First-principles data

Q: What does r2SCAN ΔSCF on r2SCAN+rVV10 geometries give for a Br atom (bonded to Hf; one of 4 alike) of intact adsorbed HfBr4 on dehydrated a-SiO2 (strained, exposed Si sites, 1.4 free OH nm⁻²) (coverage = 0.69/nm2) (remark: its lab check passed, but had no case like this; one small patch, and a learned potential made the glass; the surface is metastable, as it has a lower form; at best metastable, as a reacted form is lower)?
A: The Br 3d5/2 core ionization energy (relative to the vacuum level of the surface with no adsorbate, calibrated using one experimental peak) is 75.12 eV.

Q: What does r2SCAN ΔSCF on r2SCAN+rVV10 geometries give for a Br atom (bonded to H, and to Ir of the surface; donating an H bond to O) of intact adsorbed HBr on (2×2)-O_fcc/Ir(111) at θ_O = 0.25 (coverage = 0.98/nm2) (remark: at best metastable, as a reacted form is lower)?
A: The EB(Br 3d5/2) (EF = 0, calibrated to one experimental line) is 70.23 eV.

Q: What does r2SCAN ΔSCF on r2SCAN+rVV10 geometries give for a Br atom (bonded to Hf; accepting 2 H bonds from O; one of 4 alike) of intact adsorbed HfBr4 on (0001)-oriented α-Al2O3 with its surface hydroxylated to 15.3 bridging OH per nm² (coverage = 0.73/nm2) (remark: its lab check passed, but had no case like this)?
A: The Br 3d5/2 core ionization energy (relative to the vacuum level of the surface with no adsorbate, calibrated using one experimental peak) is 72.39 eV.

Q: What does HSE06 ΔSCF on r2SCAN+rVV10 geometries give for a Br atom (bonded to Si of the surface; accepting an H bond from N) of reacted HfBr4 (split into Br3Hf (on N) and Br (on Si)) on amorphous Si3N4 surface with 4.3 NH2 and 4.3 NH groups per nm² (coverage = 0.86/nm2) (remark: its lab check passed, but had no case like this; one small patch, and a learned potential made the glass; the surface is metastable, as it has a lower form; other products may be lower)?
A: The Br 3d5/2 core ionization energy (relative to the vacuum level of the surface with no adsorbate, calibrated using one experimental peak) is 73.39 eV.

Q: What does HSE06 ΔSCF on r2SCAN+rVV10 geometries give for a Br atom (bonded to Ge of the surface) of reacted HBr (split into Br (on Ge) and H (on Ge)) on unpassivated germanium (100) in the p(2×2) tilted-dimer structure (coverage = 0.78/nm2) (remark: its lab check passed, but had no case like this; other products may be lower)?
A: The Br 3d5/2 core ionization energy (relative to the vacuum level of the surface with no adsorbate, calibrated using one experimental peak) is 73.38 eV.

Q: What does HSE06 ΔSCF on r2SCAN+rVV10 geometries give for a Br atom (in Br2HHfO; bonded to Hf, and to Hf of the surface; one of 2 alike) of the adsorbed product of the step O-HfBr3* + H2O → O-HfBr2(OH)* + HBr (earlier: HfBr4 binds at O-H and loses Br as HBr) on hydroxylated (-111) face of monoclinic-phase HfO2 bearing 2.3 terminal and 2.3 bridging OH groups per square nanometer (coverage = 0.76/nm2) (remark: its lab check passed, but had no case like this; the product may have lower forms)?
A: The Br 3d5/2 core ionization energy (relative to the vacuum level of the surface with no adsorbate, calibrated using one experimental peak) is 73.95 eV.

Q: What does RPBE ΔSCF on r2SCAN+rVV10 geometries give for a Br atom (bonded to Hf, and to 2 Mo of the surface; one of 2 alike) of intact adsorbed HfBr4 on Mo(110) surface with a 1/2 ML (2×1) oxygen overlayer in threefold sites (coverage = 0.89/nm2) (remark: its lab check passed, but had no case like this; partly dissociated, with a bond stretched by over 18%)?
A: The EB(Br 3d5/2) (EF = 0, calibrated to one experimental line) is 69.03 eV.

Q: What does r2SCAN ΔSCF on r2SCAN+rVV10 geometries give for a Br atom (bonded to B, and to Cu of the surface; one of 3 alike) of intact adsorbed BBr3 on pristine Cu(111) (coverage = 1.14/nm2) (remark: its lab check passed, but had no case like this; at best metastable, as a reacted form is lower)?
A: The EB(Br 3d5/2) (EF = 0, calibrated to one experimental line) is 69.34 eV.

Task: estimate the PBEsol ΔSCF on r2SCAN+rVV10 geometries result for a Br atom (bonded to Si of the surface) of reacted HBr (split into Br (on Si) and H (on Si)) on pristine (010) facet of Pnma NiSi (smallest lattice constant b) (coverage = 0.89/nm2) (remark: its lab check passed, but had no case like this; the thin slab distorts; the surface is metastable, as it has a lower form; other products may be lower).
Answer: EB(Br 3d5/2) (EF = 0, calibrated to one experimental line) 68.84 eV

Task: estimate the r2SCAN ΔSCF on r2SCAN+rVV10 geometries result for a Br atom (bonded to In; one of 3 alike) of gaseous indium tribromide (InBr3) (isolated molecule) (remark: its lab check passed, but lacked some of these elements).
Answer: Br 3d5/2 core ionization energy (vacuum-level reference, calibrated using one measured peak) 76.06 eV, chemical shift ΔEb of the bromine 3d5/2 binding energy relative to bromine bonded to hydrogen in HBr vapour -1.30 eV, Br 3d5/2 XPS shift due to initial-state effects, relative to H-bound Br in HBr vapor 0.01 eV and Br 3d5/2 core-level shift minus its initial-state part, relative to Br bonded to H in gas-phase HBr -1.31 eV

Q: What does HSE06 ΔSCF on r2SCAN+rVV10 geometries give for a Br atom (bonded to Si; one of 2 alike) of gaseous dibromosilane (SiH2Br2) (isolated molecule)?
A: The Br 3d5/2 core ionization energy (vacuum-level reference, calibrated using one measured peak) is 76.45 eV and the chemical shift ΔEb of the bromine 3d5/2 binding energy relative to bromine bonded to hydrogen in HBr vapour is -0.91 eV.

Task: estimate the PBEsol ΔSCF on r2SCAN+rVV10 geometries result for a Br atom (bonded to Al of the surface) of reacted HBr (split into Br (on Al) and H (on Al)) on bare Al(111) (coverage 0.91 per nm²) (remark: its lab check passed, but had no case like this; other products may be lower).
Answer: EB(Br 3d5/2) (EF = 0, calibrated to one experimental line) 68.49 eV

Task: estimate the PBEsol ΔSCF on r2SCAN+rVV10 geometries result for a Br atom (bonded to H, and to Ru of the surface) of intact adsorbed HBr on pristine Ru(0001) (coverage = 0.99/nm2) (remark: at best metastable, as a reacted form is lower).
Answer: EB(Br 3d5/2) (EF = 0, calibrated to one experimental line) 70.53 eV

Q: What does r2SCAN ΔSCF on r2SCAN+rVV10 geometries give for a Br atom (bonded to Al and 2 Ni of the surface) of adsorbed atomic Br on clean NiAl(110) (coverage = 1.08/nm2) (remark: its lab check passed, but had no case like this)?
A: The EB(Br 3d5/2) (EF = 0, calibrated to one experimental line) is 69.22 eV.

Task: estimate the RPBE ΔSCF on r2SCAN+rVV10 geometries result for a Br atom (bonded to Sn; one of 4 alike) of gaseous tin tetrabromide (SnBr4) (isolated gas-phase molecule).
Answer: Br 3d5/2 core ionization energy (vacuum-level reference, calibrated using one measured peak) 76.15 eV and chemical shift ΔEb of the bromine 3d5/2 binding energy relative to bromine bonded to hydrogen in HBr vapour -1.21 eV

Task: estimate the r2SCAN ΔSCF on r2SCAN+rVV10 geometries result for a Br atom (bonded to 2 Ru and Al of the surface; one of 2 alike) of reacted SiBr4 (split into BrSi (on Ru), 2 × Br (on Al and Ru) and Br (on Ru)) on clean RuAl(110) (coverage = 1.00/nm2) (remark: its lab check passed, but had no case like this; other products may be lower).
Answer: EB(Br 3d5/2) (EF = 0, calibrated to one experimental line) 69.03 eV

Task: estimate the r2SCAN ΔSCF on r2SCAN+rVV10 geometries result for a Br atom (bonded to Ti of the surface; accepting an H bond from O) of reacted HBr (split into Br (on Ti) and H (on O)) on bare anatase-phase TiO2 (101) substrate (coverage = 0.86/nm2) (remark: its lab check passed, but had no case like this; other products may be lower).
Answer: Br 3d5/2 core ionization energy (relative to the vacuum level of the surface with no adsorbate, calibrated using one experimental peak) 73.58 eV

Task: estimate the RPBE ΔSCF on r2SCAN+rVV10 geometries result for a Br atom (bonded to Al; one of 3 alike) of gaseous aluminium tribromide (AlBr3) (isolated molecule) (remark: its lab check passed, but lacked some of these elements).
Answer: Br 3d5/2 core ionization energy (vacuum-level reference, calibrated using one measured peak) 76.36 eV and chemical shift ΔEb of the bromine 3d5/2 binding energy relative to bromine bonded to hydrogen in HBr vapour -1.00 eV